- ditungsten nitride in P-31m: DFT-PBE length of lattice vector a 5.181 Å, cell parameter along the c axis 4.831 Å, mass density 16.93 g/cc, mean NN distance 2.083 Å, shortest W–neighbor distance in the first coordination shell 2.070 Å, longest W bond length in the first coordination shell 2.127 Å; vs experiment: W2N (cubic, Fm-3m): density 17.8 g/cm³ (298 K)